SOGGA run on Cr2O3 (Immm), (010) surface, 5.8 Å film (remark: not the ground state) finished: work function = 4.05 eV; vs measured: Cr2O3 (R-3c): work function 5 eV (photoemission spectroscopy)